Calculated properties

Sr3SiO5 (space group #130), magnesium replacing strontium (6-fold site), 1 in 12 by DFT-PBEsol → substitution energy 1.43 eV